{"formula": "tetragonal YPtAu2", "sg": "I4/mmm, no. 139", "xc": "SevenNet-0 (machine-learned potential)", "remark": "without LO-TO splitting", "ω_max(Γ) [1/cm]": 158}
{"formula": "monoclinic La2CoPtO6", "sg": "P21/c, no. 14", "xc": "PET-OMat-S (machine-learned potential)", "remark": "without LO-TO splitting", "ω_max(Γ) [1/cm]": 569}
{"formula": "Ta3Mo4", "sg": "R-3m", "xc": "EAM (force field)", "remark": "without LO-TO splitting", "ω_max(Γ) [1/cm]": 233}
{"formula": "trigonal Rb2LiCrBr6", "sg": "P-3m1, no. 164", "xc": "PBEsol", "remark": "without LO-TO splitting", "ω_max(Γ) [1/cm]": 331}
{"formula": "In4AlAs5", "sg": "I-4", "xc": "PBEsol", "remark": "without LO-TO splitting", "ω_max(Γ) [1/cm]": 330}
{"formula": "monoclinic Fe4Pt3Pd2", "sg": "C2/m, no. 12", "xc": "EAM (force field)", "remark": "without LO-TO splitting", "ω_max(Γ) [1/cm]": 240}
{"formula": "orthorhombic MgZr2N3", "sg": "Pnma, no. 62", "xc": "PET-MAD-S 1.6 (machine-learned potential)", "remark": "without LO-TO splitting", "ω_max(Γ) [1/cm]": 588}
{"formula": "monoclinic Cs2SrZn2Se4", "sg": "C2/m, no. 12", "xc": "MACE-MPA-0+D3(BJ) (machine-learned potential)", "remark": "without LO-TO splitting", "ω_max(Γ) [1/cm]": 213}